Calculated properties

SiC (space group P63mc), B on C's site at the threading edge (a-type) dislocation, 4H polytype, Burgers vector 1/3⟨11-20⟩, line along [0001], glide plane (1-100), lowest core structure found, one defect per 10.1 Å of line; HSE06 on r2SCAN geometries (remark: not checked against measurements); charge transition level ε(0/-1) at the dislocation core, relative to the bulk VBM 1.68 eV